GaAl2P2Sb in Imm2, neutral Al vacancy (next to 4 P), 30-atom cell | r2SCAN | average displacement of first-nearest-neighbor atoms away from the defect site -0.035 Å | largest displacement of a host atom 0.118 Å
Sc₆Ru₅Ag in Immm, No. 71, (001) surface plane, 20.2 Å film | WC (remark: doubtful: it includes the strain energy of another functional's geometry) | E_surf 2.27 J m⁻²
Sc₄PdZnGa₂ in R3̄m, No. 166, (112̄0) surface plane, 11.7 Å film | SevenNet-0 (machine-learned potential) | E_surf 1.02 J m⁻²
CsKSeF₆ in P312, No. 149, neutral H at an interstitial site (Hᵢ), 27-atom cell | LDA | net spin magnetisation per cell 1 μB | maximum local spin moment 0.242 μB
NbPd₆Zn in P4/mmm, No. 123 | AM05 | average DOS within approximately ±0.4 eV of the Fermi level 0.534 states/eV per atom
ZrMo₂VS₈ in Pmm2, No. 25, Te atom occupying a S lattice site (Te_S) (next to 2 Mo and 1 V), 1 in 16 | r2SCAN+D3(BJ) | a-axis lattice constant 3.275 Å | lattice constant b 12.31 Å | c-axis lattice parameter 5.740 Å | mean distance between the dopant and its 3 nearest neighbours 2.710 Å | ΔV/V (per-atom volumes) 3.028 %
Y₄CSb₂ in Fmmm, No. 69 | HSE06 | V/N 25.5 Å³/atom
KCuCl2, (11-20) film, about 10 Å thick (on the ordered crystal's own axes), with Cs for the outermost K | PBEsol | calculated band gap 3.06 eV
MoCrC in P3m1, (11-20) surface, 5.9 Å film | TASK | average DOS within approximately ±0.2 eV of the Fermi level 0.654 states/eV per atom | spin polarisation near the Fermi level 29.82 % | maximum local spin moment 2.829 μB
Ti₄Nb₃ in I4/mmm, No. 139, (110) surface plane, 11.5 Å film | PBEsol | average DOS within approximately ±0.2 eV of the Fermi level 1.634 states/eV per atom
CoNi₂ in C2/c, No. 15, (110) surface plane, 10.6 Å film | PBEsol | total magnetic moment per atom 1.01 Bohr magnetons per atom
Pt2PdB in Cmcm | vdW-DF2 | calculated band gap 0.00 eV
MgNi₄P₂ in R3̄m, No. 166, (112̄0) surface plane, 5.6 Å film | HSE06 | E_vac − EF 4.56 eV
barium nickelate (BaNiO₃) in P6₃mc, No. 186, Ta atom occupying a Ba lattice site (Ta_Ba), 1 in 6 | PBEsol | net spin magnetisation per cell 3 μB | maximum local spin moment 0.703 μB
C15 HfCo2 in Fd-3m, Fe substituting for Co, 1 in 16 | r2SCAN | ΔE_sub 0.12 eV
In₂Al₅As₇ in Cm, No. 8, neutral antisite As on the In sublattice (As_In) (site 2 of 2), 42-atom cell | r2SCAN+D4 | calculated largest energy gap near the Fermi level 0.881 eV | calculated ε(lowest unoccupied) − ε(highest occupied) 0.881 eV
TaW₃Se₆Te₂ in P6̄m2, No. 187, neutral vacancy on the W sublattice (V_W) (next to 6 Se), 36-atom cell, from the pure elements | PET-OMAD-S (machine-learned potential) (remark: doubtful: it includes the strain energy of another functional's geometry) | formation energy E_f 4.04 eV
Pd2NiAu in R-3m, (11-20) surface, 6.9 Å film | AM05 | E_vac − EF 4.54 eV
Rh₃Pt₇, (100) surface slab, about 14 Å thick ({110} on the underlying cubic axes), with Ru for the outermost Pt | PBEsol | E_vac − EF 4.55 eV
tetragonal Pt₃Al in P4/mbm, No. 127, Na atom occupying a Pt lattice site (Na_Pt) (site 3 of 3), 4.17% Na | r2SCAN | a-axis lattice constant 5.471 Å | c-axis lattice parameter 7.926 Å | ΔV/V (per-atom volumes) 0.542 %
VSnPt₂Se₈ in C2/m, No. 12, freestanding sheet, 2 layers | HSE06 | total magnetic moment per atom 0.08 Bohr magnetons per atom
Ir₃RhAl₆ in P3m1, No. 156, neutral vacancy on the Al sublattice (V_Al) (site 3 of 6), 30-atom cell, from the pure elements | TPSS (remark: doubtful: it includes the strain energy of another functional's geometry) | formation energy E_f 3.24 eV
Ca5Pb3 in P63/mcm, (10-11) surface, 10.4 Å film | HSE06 | calculated band gap 0.18 eV
Ti₂TaNbC₄ in I4/mmm, No. 139, neutral vacancy on the Ti sublattice (V_Ti), 32-atom cell | rev-vdW-DF2 | average DOS within approximately ±0.4 eV of the Fermi level 0.291 states/eV per atom